Calculated properties

Compound  Case  Theory  Remark  ¹⁷O NMR quadrupolar coupling parameter C_Q [MHz]
glassy InGaZnO4  O atom (bonded to 1 In, 1 Ga and 1 Zn; 2.69 Å from the defect) at interstitial H (charge -1; as a hydroxyl; nearest metals Zn at 2.4 Å, Zn at 2.5 Å, Ga at 2.5 Å, Ga at 2.5 Å and In at 2.8 Å)  LAK on r²SCAN geometries  such values missed their lab check; a learned potential made the glass; metals trap two of the electrons, and in HSE06 such forms are almost never as stable as charge +1  5.10